Formula  Symmetry  Theory  Remark  Result
Ga2SiO5  C2/c  r²SCAN  -  magnetic moment 0.00 μB per atom
Be11GeSe12  P-31m, trigonal  r²SCAN  -  calculated band gap 0.00 eV
Ti2ZnN  Cmcm  revTPSS  -  volume 12.4 Å³ per atom
LiCr4Mo(CO)20(C2HNF2)3(CN)F2  P1  r²SCAN+rVV10  the magnetic order is undecided  magnetic moment 0.06 μB per atom
YbSiAs2  I-42d, tetragonal  r²SCAN  -  calculated least direct gap 0.47 eV
Mg5Ag9 intermetallic  Cm, monoclinic  LDA  -  magnetic moment 0.00 μB per atom
lead ruthenium oxide (Pb3Ru3O10)  P-3m1, trigonal  r²SCAN  -  largest atomic moment 1.13 μB; magnetisation 0.00 T; size of the spin polarisation at Fermi level 0.00 %
manganese indium nitride (Mn2InN)  Cmcm, orthorhombic  r²SCAN  -  energy above competing phases 74 meV/atom; states at Fermi level 0.37 per eV per atom